{"compound": "180° DW on (10-10) in wurtzite-type Al0.917Lu0.083N", "system": "zigzag inversion domain wall IDB*, one random distribution of the alloying elements, 216 sites in the model", "method": "r2SCAN+rVV10", "remark": "not checked against measurements", "wall energy [mJ/m²]": 207, "average domain wall migration barrier per unit area for a one-step advance of a flat wall [mJ/m²]": 526}
{"compound": "homonuclear pair of neutral magnesium atoms in isolation", "system": "lowest electronic state found, head-on collision, vs. center-of-mass energy", "method": "scalar-relativistic PBE0", "remark": "not checked against measurements", "apsis of the collision at 1000 eV [Å]": 0.3458, "apsis of the collision at 3000 eV [Å]": 0.2115}
{"compound": "amorphous InGaZnO4 (cooled at 270 K/ps)", "system": "Ga atom (neighbours O at 1.79, 1.85, 1.87 and 1.89 Å; nearest metal Zn at 3.12 Å; 4.51 Å from the defect) at an O vacancy (charge +1; the missing O was bonded to 1 In, 1 Ga and 2 Zn; nearest metals Ga at 1.9 Å, In at 2.2 Å, Zn at 2.4 Å, Zn at 2.6 Å and Ga at 3.4 Å)", "method": "HSE06 on r2SCAN geometries", "remark": "not checked against measurements; a learned potential made the glass; this method's Ga and In couplings were 30 to 70% too small in two measured radicals; the isotropic part lacks core polarization; this form is never the stable one in HSE06", "a_iso for ⁶⁹Ga [MHz]": 55.6, "⁶⁹Ga hyperfine tensor eigenvalue closest to zero [MHz]": 53.0, "gallium-69 principal hyperfine parameter A of intermediate magnitude [MHz]": 53.1, "largest-magnitude ⁶⁹Ga A-tensor principal component [MHz]": 60.9}
{"compound": "self-adsorbed atomic Mo on Mo(111)", "system": "A = 1.2 nm²", "method": "rev-vdW-DF2", "remark": "not checked against measurements; a forced packing, past saturation", "E_form per adsorbate (mean, 18.3 nm⁻², μ_Mo = bulk Mo) [eV]": 0.25}